HSE06@PBE predicts that an isolated sheet of MoWTe4 has an electron affinity of 3.2 eV.
DFT-LDA gives a sheet of BiSbS3 an electron affinity of 5.6 eV.